Formula & Symmetry & System & Theory & Result \\
\hline
Sc4Ru3Fe & I4/mmm & - & MACE-MPA-0 (machine-learned potential) & ΔE$_{f}$ -0.42 eV per atom \\
CoMoP$_{2}$(10-10) surface & P6$_{3}$/mmc & 14.2 Å thick layer & GGA-PBEsol & electronic density of states near the Fermi level (within about 0.2 eV) 0.578 states/eV per atom \\